Simulation summary

r²SCAN predicts that Sc2HfSe4 [C2/m] has a colour CIELAB (L*) of 50, a colour CIELAB (a*) of 6, a colour CIELAB (b*) of -13 and a colour CIELAB (C*) of 14.